crystal, space group, case, method, result
VSnS4, #12, "two-dimensional structure, 2L", LDA, WF 6.2 eV
Ta6Mo, #12, -, PET-OMAD-S (machine-learned potential), V/N 17 Å³ per atom
VCoSi(100) surface, #62, slab thickness = 11.8 Å, BLYP, "near-Fermi-level density of states (DOS, window half-width ≈ 0.2 eV) 0.749 states/eV per atom"
ZrTa(010) surface, #65, slab thickness = 14.3 Å, EAM (force field), surface energy per unit area 1.6 J m⁻²